Relaxed structures from a DFT study of the etch step *Ga + *NH2 + HF(g) → *Ga-F + NH3(g) (HF turning NH2 into NH3; once the site has reacted with 1 HF) on GaN(10-10), with one NH2 on each top Ga and one H on each top N

They can include metastable forms, forms that only their symmetry keeps from distorting, and reference structures, such as a clean host or a free molecule. Many lattices were held, and may come from another functional. Learned potentials proposed many of the starting structures, and made any amorphous part.

A slab (2 F, 48 Ga, 38 H and 60 N atoms), relaxed in r2SCAN+rVV10 with the first 72 atoms held:
148
Lattice="10.8451 0 0 -4.9375 9.0948 0 0 0 30" pbc="T T F"
H 2.153 0.94 6
H 4.947 2.454 6.001
H 7.739 3.969 6
H -0.313 5.485 6.001
H 2.476 7.003 6
H 5.271 8.517 6.001
H 4.32 0.944 6.148
H 7.113 2.458 6.148
H -0.94 3.975 6.149
H 1.854 5.49 6.149
H 4.644 7.007 6.148
H -3.407 8.523 6.148
N 1.445 0.383 6.471
N 4.237 1.899 6.471
N 7.03 3.414 6.471
N -1.023 4.93 6.472
N 1.769 6.446 6.472
N 4.561 7.962 6.471
H 8.385 1.216 7.479
H 0.332 2.733 7.479
H 3.125 4.248 7.479
H 5.918 5.764 7.479
H -2.135 7.279 7.479
H 0.656 8.796 7.479
Ga 1.394 0.711 8.309
Ga 4.186 2.227 8.309
Ga 6.979 3.743 8.309
Ga -1.074 5.258 8.309
Ga 1.718 6.775 8.31
Ga 4.51 8.29 8.309
N 8.537 0.934 8.448
N 0.484 2.45 8.448
N 3.276 3.966 8.448
N 6.068 5.481 8.448
N -1.985 6.997 8.448
N 0.807 8.513 8.448
Ga 6.809 0.778 9.312
N 3.084 0.95 9.274
Ga -1.244 2.294 9.312
N 5.876 2.466 9.274
Ga 1.548 3.81 9.312
N 8.668 3.982 9.274
Ga 4.341 5.326 9.312
N 0.615 5.498 9.275
Ga -3.712 6.841 9.312
N 3.407 7.013 9.274
Ga -0.92 8.357 9.312
N 6.199 8.529 9.274
N 7.122 0.198 11.127
Ga 2.79 1.514 11.105
N -0.93 1.714 11.127
Ga 5.582 3.03 11.106
N 1.862 3.23 11.127
Ga 8.374 4.546 11.106
N 4.654 4.745 11.127
Ga 0.321 6.062 11.106
N -3.399 6.261 11.127
Ga 3.113 7.577 11.106
N -0.607 7.777 11.128
Ga 5.905 9.093 11.105
Ga 5.421 0.001 12.048
N 1.697 0.198 12.031
Ga 8.213 1.517 12.047
N 4.489 1.714 12.031
Ga 0.16 3.033 12.048
N 7.282 3.229 12.032
Ga 2.952 4.549 12.048
N -0.771 4.745 12.031
Ga 5.745 6.064 12.048
N 2.021 6.261 12.031
Ga -2.309 7.58 12.048
N 4.813 7.777 12.031
Ga 1.394 0.753 13.87
N 8.51 0.937 13.869
Ga 4.189 2.27 13.864
N 0.463 2.467 13.875
Ga 6.957 3.793 13.852
N 3.27 3.988 13.869
Ga -1.077 5.314 13.856
N 6.06 5.524 13.9
Ga 1.722 6.842 13.856
N -2.008 7.023 13.894
Ga 4.518 8.328 13.871
N 0.767 8.538 13.899
N 8.666 3.978 14.738
N 0.634 5.517 14.75
Ga 6.816 0.751 14.819
N 3.092 0.951 14.791
Ga 9.591 2.266 14.772
N 5.887 2.469 14.784
Ga 1.562 3.803 14.771
Ga 4.351 5.31 14.81
N 3.418 7.022 14.797
N -4.626 8.53 14.821
Ga -3.679 6.826 14.863
Ga -0.931 8.328 14.856
Ga 10.791 0.035 16.618
N 7.119 0.187 16.648
Ga 2.821 1.594 16.584
N 9.859 1.715 16.601
Ga 5.561 3.047 16.607
N 1.868 3.271 16.588
Ga 8.348 4.497 16.551
N 4.656 4.756 16.633
Ga 0.361 6.071 16.568
Ga 3.111 7.59 16.626
N -3.361 6.24 16.719
N -0.642 7.76 16.711
N -0.755 4.7 17.339
N 4.518 1.672 17.476
Ga 0.154 3.025 17.481
N 7.277 3.201 17.481
N 2.045 6.228 17.507
N 4.84 7.739 17.509
N 1.54 0.574 17.595
Ga 8.204 1.498 17.615
Ga 2.979 4.508 17.608
Ga 5.774 6.006 17.64
Ga 0.505 9.058 17.645
Ga -2.029 7.027 17.899
H -3.102 8.91 18.206
H -0.906 4.948 18.34
H 1.244 1.234 18.363
H 4.271 2.096 18.39
H 7.045 3.575 18.411
H 1.82 6.624 18.432
H 4.691 8.023 18.481
N 3.373 3.691 19.244
N 0.412 2.536 19.293
F -3.317 7.751 19.262
N 8.323 1.1 19.439
N 6.038 5.263 19.363
N -1.218 6.274 19.441
N 0.934 8.416 19.362
H -0.258 6.608 19.538
H -0.439 2.112 19.657
H 6.934 5.581 19.725
H 1.751 8.952 19.678
H 9.053 0.519 19.835
H 4.148 4.071 19.773
H 0.609 3.329 19.896
H 2.618 3.426 19.861
H 5.371 5.652 20.027
H 6.31 8.061 20.02
H 0.202 8.571 20.05
H 8.153 1.879 20.064
H -1.71 6.579 20.274
F 5.456 8.242 20.435

A slab (2 F, 48 Ga, 38 H and 60 N atoms), relaxed in r2SCAN+rVV10 with the first 72 atoms held:
148
Lattice="10.8451 0 0 -4.9375 9.0948 0 0 0 30" pbc="T T F"
H 2.153 0.94 6
H 4.947 2.454 6.001
H 7.739 3.969 6
H -0.313 5.485 6.001
H 2.476 7.003 6
H 5.271 8.517 6.001
H 4.32 0.944 6.148
H 7.113 2.458 6.148
H -0.94 3.975 6.149
H 1.854 5.49 6.149
H 4.644 7.007 6.148
H -3.407 8.523 6.148
N 1.445 0.383 6.471
N 4.237 1.899 6.471
N 7.03 3.414 6.471
N -1.023 4.93 6.472
N 1.769 6.446 6.472
N 4.561 7.962 6.471
H 8.385 1.216 7.479
H 0.332 2.733 7.479
H 3.125 4.248 7.479
H 5.918 5.764 7.479
H -2.135 7.279 7.479
H 0.656 8.796 7.479
Ga 1.394 0.711 8.309
Ga 4.186 2.227 8.309
Ga 6.979 3.743 8.309
Ga -1.074 5.258 8.309
Ga 1.718 6.775 8.31
Ga 4.51 8.29 8.309
N 8.537 0.934 8.448
N 0.484 2.45 8.448
N 3.276 3.966 8.448
N 6.068 5.481 8.448
N -1.985 6.997 8.448
N 0.807 8.513 8.448
Ga 6.809 0.778 9.312
N 3.084 0.95 9.274
Ga -1.244 2.294 9.312
N 5.876 2.466 9.274
Ga 1.548 3.81 9.312
N 8.668 3.982 9.274
Ga 4.341 5.326 9.312
N 0.615 5.498 9.275
Ga -3.712 6.841 9.312
N 3.407 7.013 9.274
Ga -0.92 8.357 9.312
N 6.199 8.529 9.274
N 7.122 0.198 11.127
Ga 2.79 1.514 11.105
N -0.93 1.714 11.127
Ga 5.582 3.03 11.106
N 1.862 3.23 11.127
Ga 8.374 4.546 11.106
N 4.654 4.745 11.127
Ga 0.321 6.062 11.106
N -3.399 6.261 11.127
Ga 3.113 7.577 11.106
N -0.607 7.777 11.128
Ga 5.905 9.093 11.105
Ga 5.421 0.001 12.048
N 1.697 0.198 12.031
Ga 8.213 1.517 12.047
N 4.489 1.714 12.031
Ga 0.16 3.033 12.048
N 7.282 3.229 12.032
Ga 2.952 4.549 12.048
N -0.771 4.745 12.031
Ga 5.745 6.064 12.048
N 2.021 6.261 12.031
Ga -2.309 7.58 12.048
N 4.813 7.777 12.031
Ga 1.396 0.754 13.871
N 8.511 0.939 13.87
Ga 4.188 2.273 13.864
N 0.465 2.467 13.875
Ga 6.959 3.794 13.853
N 3.268 3.99 13.871
Ga -1.075 5.314 13.854
N 6.058 5.522 13.898
Ga 1.724 6.842 13.857
N -2.006 7.024 13.892
Ga 4.519 8.33 13.87
N 0.767 8.539 13.898
N 8.672 3.977 14.732
Ga 6.815 0.755 14.817
N 3.093 0.955 14.801
Ga 9.595 2.265 14.775
N 5.883 2.471 14.786
Ga 1.562 3.801 14.777
Ga 4.352 5.311 14.814
N 0.635 5.517 14.751
N 3.42 7.024 14.796
N -4.625 8.533 14.821
Ga -3.68 6.825 14.858
Ga -0.932 8.329 14.854
Ga 8.348 4.497 16.545
Ga 10.795 0.03 16.622
N 7.116 0.193 16.646
Ga 2.817 1.591 16.595
N 9.868 1.713 16.605
Ga 5.565 3.059 16.607
N 1.864 3.266 16.6
N 4.642 4.757 16.637
Ga 0.349 6.079 16.565
Ga 3.115 7.601 16.622
N -3.371 6.235 16.7
N -0.652 7.768 16.71
N -0.757 4.705 17.346
N 4.512 1.693 17.494
Ga 0.147 3.029 17.498
N 7.283 3.199 17.466
N 2.035 6.253 17.498
N 4.841 7.738 17.515
N 1.547 0.559 17.616
Ga 8.204 1.504 17.615
Ga 2.955 4.532 17.603
Ga 0.502 9.061 17.638
Ga 5.774 6 17.659
Ga -2.055 7.017 17.888
H -3.113 8.884 18.22
H -0.896 4.989 18.343
H 1.244 1.219 18.378
H 4.339 2.074 18.433
H 7.087 3.64 18.383
H 1.807 6.63 18.428
H 4.684 8.028 18.484
F -3.469 7.629 19.196
N 0.418 2.524 19.305
N 3.258 3.848 19.335
N 6.073 5.136 19.296
N 8.311 1.112 19.439
N -1.207 6.337 19.427
N 0.903 8.478 19.381
H 2.549 3.165 19.595
H 5.291 4.551 19.584
H -0.3 6.779 19.585
H -0.409 2.049 19.662
H 1.738 9.001 19.675
H 9.03 0.522 19.842
H 0.57 3.322 19.916
H 8.163 1.907 20.049
H 6.268 8.086 20.019
H 3.257 4.551 20.068
H 6.328 5.738 20.069
H 0.175 8.705 20.055
H -1.777 6.484 20.251
F 5.451 8.333 20.474

A slab (2 F, 48 Ga, 38 H and 60 N atoms), relaxed in r2SCAN+rVV10 with the first 72 atoms held:
148
Lattice="10.8451 0 0 -4.9375 9.0948 0 0 0 30" pbc="T T F"
H 2.153 0.94 6
H 4.947 2.454 6.001
H 7.739 3.969 6
H -0.313 5.485 6.001
H 2.476 7.003 6
H 5.271 8.517 6.001
H 4.32 0.944 6.148
H 7.113 2.458 6.148
H -0.94 3.975 6.149
H 1.854 5.49 6.149
H 4.644 7.007 6.148
H -3.407 8.523 6.148
N 1.445 0.383 6.471
N 4.237 1.899 6.471
N 7.03 3.414 6.471
N -1.023 4.93 6.472
N 1.769 6.446 6.472
N 4.561 7.962 6.471
H 8.385 1.216 7.479
H 0.332 2.733 7.479
H 3.125 4.248 7.479
H 5.918 5.764 7.479
H -2.135 7.279 7.479
H 0.656 8.796 7.479
Ga 1.394 0.711 8.309
Ga 4.186 2.227 8.309
Ga 6.979 3.743 8.309
Ga -1.074 5.258 8.309
Ga 1.718 6.775 8.31
Ga 4.51 8.29 8.309
N 8.537 0.934 8.448
N 0.484 2.45 8.448
N 3.276 3.966 8.448
N 6.068 5.481 8.448
N -1.985 6.997 8.448
N 0.807 8.513 8.448
Ga 6.809 0.778 9.312
N 3.084 0.95 9.274
Ga -1.244 2.294 9.312
N 5.876 2.466 9.274
Ga 1.548 3.81 9.312
N 8.668 3.982 9.274
Ga 4.341 5.326 9.312
N 0.615 5.498 9.275
Ga -3.712 6.841 9.312
N 3.407 7.013 9.274
Ga -0.92 8.357 9.312
N 6.199 8.529 9.274
N 7.122 0.198 11.127
Ga 2.79 1.514 11.105
N -0.93 1.714 11.127
Ga 5.582 3.03 11.106
N 1.862 3.23 11.127
Ga 8.374 4.546 11.106
N 4.654 4.745 11.127
Ga 0.321 6.062 11.106
N -3.399 6.261 11.127
Ga 3.113 7.577 11.106
N -0.607 7.777 11.128
Ga 5.905 9.093 11.105
Ga 5.421 0.001 12.048
N 1.697 0.198 12.031
Ga 8.213 1.517 12.047
N 4.489 1.714 12.031
Ga 0.16 3.033 12.048
N 7.282 3.229 12.032
Ga 2.952 4.549 12.048
N -0.771 4.745 12.031
Ga 5.745 6.064 12.048
N 2.021 6.261 12.031
Ga -2.309 7.58 12.048
N 4.813 7.777 12.031
Ga 4.481 8.329 13.841
Ga 1.412 0.764 13.885
N 8.528 0.961 13.891
Ga 4.172 2.269 13.893
N 0.48 2.471 13.879
Ga 6.985 3.777 13.86
N 3.265 3.991 13.872
Ga -1.073 5.311 13.861
N 6.049 5.487 13.871
Ga 1.714 6.837 13.857
N -2.002 7.033 13.888
N 0.783 8.553 13.885
N 0.63 5.518 14.748
N 6.185 8.508 14.73
Ga 6.827 0.765 14.813
Ga -1.194 2.263 14.83
N 5.894 2.472 14.792
Ga 1.561 3.807 14.797
N -2.146 3.955 14.765
Ga 4.353 5.295 14.81
Ga 7.134 6.803 14.779
N 3.414 7.012 14.796
Ga -0.921 8.375 14.817
N 3.072 0.988 14.898
Ga 5.76 9.036 16.508
N 7.143 0.205 16.642
Ga 5.613 3.044 16.612
N 1.859 3.357 16.614
Ga 8.403 4.466 16.588
N 4.68 4.735 16.645
Ga 0.372 6.042 16.573
N 7.444 6.15 16.583
Ga 3.108 7.6 16.62
N -0.549 7.773 16.625
N -0.86 1.687 16.692
Ga 2.769 1.651 16.797
F -3.213 8.794 16.961
N -0.751 4.757 17.421
N 4.571 1.707 17.51
N 7.337 3.151 17.519
N 2.042 6.274 17.501
Ga -2.146 7.239 17.466
N 4.847 7.69 17.477
Ga 2.987 4.562 17.603
Ga 5.795 5.99 17.609
Ga 0.529 9.076 17.612
Ga 8.283 1.444 17.663
Ga 0.313 2.883 17.828
H 7.193 3.561 18.447
H -0.823 4.981 18.413
H 4.752 8.036 18.438
N 1.772 1.553 18.514
H 4.417 2.054 18.462
H 1.835 6.564 18.458
H 1.409 0.708 18.969
H 2.278 2.092 19.216
N 8.51 0.671 19.364
N 3.224 4.056 19.415
N 6.264 5.451 19.36
N -2.19 7.255 19.391
N 0.576 8.552 19.435
N -0.093 3.308 19.649
H -3.094 7.859 19.65
H 9.482 0.658 19.672
H 5.687 4.696 19.718
H -2.406 6.322 19.744
F -4.362 8.417 19.688
H 1.543 8.443 19.743
H -1.288 7.59 19.756
H -1.049 3.579 19.861
H 2.303 4.022 19.86
H 3.727 4.782 19.92
H 5.153 0.213 20.016
H 6.138 6.245 19.988
H 7.993 1.145 20.098
H 0.118 2.533 20.271

A slab (2 F, 48 Ga, 35 H and 59 N atoms), relaxed in r2SCAN+rVV10 with the first 72 atoms held:
144
Lattice="10.8451 0 0 -4.9375 9.0948 0 0 0 30" pbc="T T F"
H 2.153 0.94 6
H 4.947 2.454 6.001
H 7.739 3.969 6
H -0.313 5.485 6.001
H 2.476 7.003 6
H 5.271 8.517 6.001
H 4.32 0.944 6.148
H 7.113 2.458 6.148
H -0.94 3.975 6.149
H 1.854 5.49 6.149
H 4.644 7.007 6.148
H -3.407 8.523 6.148
N 1.445 0.383 6.471
N 4.237 1.899 6.471
N 7.03 3.414 6.471
N -1.023 4.93 6.472
N 1.769 6.446 6.472
N 4.561 7.962 6.471
H 8.385 1.216 7.479
H 0.332 2.733 7.479
H 3.125 4.248 7.479
H 5.918 5.764 7.479
H -2.135 7.279 7.479
H 0.656 8.796 7.479
Ga 1.394 0.711 8.309
Ga 4.186 2.227 8.309
Ga 6.979 3.743 8.309
Ga -1.074 5.258 8.309
Ga 1.718 6.775 8.31
Ga 4.51 8.29 8.309
N 8.537 0.934 8.448
N 0.484 2.45 8.448
N 3.276 3.966 8.448
N 6.068 5.481 8.448
N -1.985 6.997 8.448
N 0.807 8.513 8.448
Ga 6.809 0.778 9.312
N 3.084 0.95 9.274
Ga -1.244 2.294 9.312
N 5.876 2.466 9.274
Ga 1.548 3.81 9.312
N 8.668 3.982 9.274
Ga 4.341 5.326 9.312
N 0.615 5.498 9.275
Ga -3.712 6.841 9.312
N 3.407 7.013 9.274
Ga -0.92 8.357 9.312
N 6.199 8.529 9.274
N 7.122 0.198 11.127
Ga 2.79 1.514 11.105
N -0.93 1.714 11.127
Ga 5.582 3.03 11.106
N 1.862 3.23 11.127
Ga 8.374 4.546 11.106
N 4.654 4.745 11.127
Ga 0.321 6.062 11.106
N -3.399 6.261 11.127
Ga 3.113 7.577 11.106
N -0.607 7.777 11.128
Ga 5.905 9.093 11.105
Ga 5.421 0.001 12.048
N 1.697 0.198 12.031
Ga 8.213 1.517 12.047
N 4.489 1.714 12.031
Ga 0.16 3.033 12.048
N 7.282 3.229 12.032
Ga 2.952 4.549 12.048
N -0.771 4.745 12.031
Ga 5.745 6.064 12.048
N 2.021 6.261 12.031
Ga -2.309 7.58 12.048
N 4.813 7.777 12.031
Ga 4.204 2.29 13.84
Ga 1.379 0.744 13.884
N 8.519 0.951 13.877
N 0.461 2.462 13.878
Ga 6.976 3.795 13.862
N 3.251 3.984 13.883
Ga -1.082 5.305 13.863
N 6.047 5.512 13.886
Ga 1.718 6.819 13.858
N -2.014 7.022 13.885
Ga 4.522 8.337 13.889
N 0.791 8.529 13.873
N 3.122 0.965 14.738
Ga 6.823 0.748 14.803
Ga 9.609 2.264 14.81
N 5.893 2.466 14.786
Ga 1.546 3.773 14.805
N 8.676 3.98 14.776
Ga 4.345 5.3 14.809
N 0.63 5.487 14.769
Ga 7.127 6.844 14.824
N 3.41 7.009 14.784
Ga -0.905 8.333 14.795
N 6.197 8.559 14.883
Ga 2.895 1.635 16.501
N 7.117 0.191 16.631
N 9.891 1.736 16.643
Ga 5.582 3.029 16.61
Ga 8.348 4.527 16.591
N 4.64 4.709 16.629
Ga 0.341 6.048 16.585
N 7.43 6.243 16.64
Ga 3.065 7.564 16.604
N -0.568 7.757 16.613
N 1.833 3.192 16.659
Ga 10.744 0.016 16.791
F 2.002 0.003 17.027
N -0.779 4.728 17.449
N 4.505 1.662 17.503
N 7.284 3.192 17.5
N 2.025 6.195 17.497
N 4.757 7.652 17.488
Ga 8.219 1.476 17.629
Ga 2.969 4.49 17.639
Ga 5.742 5.986 17.606
Ga -2.154 7.322 17.591
Ga 0.517 9.042 17.62
Ga 0.14 2.988 17.675
H 4.288 2.073 18.425
H 7.125 3.587 18.434
H -0.942 5.063 18.403
H 1.791 6.555 18.432
H 4.591 7.975 18.446
F 0.339 0.374 18.619
N 3.355 3.808 19.347
N 6.172 5.398 19.347
N 0.847 8.39 19.35
N 8.44 0.86 19.391
N -2.011 7.167 19.404
N 0.457 2.976 19.518
H 9.429 0.868 19.628
H 1.781 8.692 19.638
H 2.458 3.447 19.698
H 5.527 4.681 19.673
H -2.589 6.451 19.827
H -1.065 7.149 19.768
H 0.496 2.023 19.863
H 3.608 4.548 19.998
H 6.139 6.145 20.036
H 0.199 8.757 20.042
H 7.962 1.434 20.079
H -0.241 3.476 20.059
